Simulation summary

| formula | system | theory | remark | stable charge with the Fermi level at the VBM of Al0.25Ga0.75N [e] | stable charge with the Fermi level at the CBM of Al0.25Ga0.75N [e] |
|---|---|---|---|---|---|
| near-interface Ga dangling bond (three N neighbours) with an extra F, Si$_{3}$N$_{4}$ on polar-face Al$_{0.25}$Ga$_{0.75}$N | 0.6 Å from interface 1 on the Al$_{0.25}$Ga$_{0.75}$N side, metal-face Al$_{0.25}$Ga$_{0.75}$N(0001) in contact with Si$_{3}$N$_{4}$ | TASK | one site in one model; shallow levels aren't counted; a lower structure may be missing; the passivant also bonds to other atoms; the carrier is trapped on other atoms nearby | 1 | 0.00 |
| O vacancy near the interface of SiO$_{2}$ on the polar faces of Al$_{0.25}$Ga$_{0.75}$N | 1.4 Å inside a-SiO$_{2}$, from interface 1, the metal face (0001) of Al$_{0.25}$Ga$_{0.75}$N against SiO$_{2}$, site with 1 Ga + 2 Si neighbours | HSE06 | one site in one model; shallow levels aren't counted; includes a wider rearrangement of the stack | 2 | -2 |